DFT results

[transition-state theory on ωB97M-V//r²SCAN+rVV10] amorphous SiO2 film surface with an areal OH density of 4.1/nm², HfI4 adsorbed on a full inhibitor layer of bis(dimethylamino)dimethylsilane (bound by SiMe2(NMe2)2 + H* → SiC4H12N* + C2H7N; 2.1 per nm²), less one molecule per cell,, simulation cell cross-section 1.45 nm² (remark: not checked against measurements; one patch of a glass that a learned potential made; the reference layer relaxed to a lower form; the slab has a lower form; with estimated vibrations): activation energy for molecular desorption from the Arrhenius equation at 250 °C = 1.25 eV, log10 of the rate coefficient for molecular desorption in s⁻¹ at 150 °C = 3.5, log10 of the rate coefficient for molecular desorption in s⁻¹ at 250 °C = 6.3, log10 of the rate coefficient for molecular desorption in s⁻¹ at 350 °C = 8.3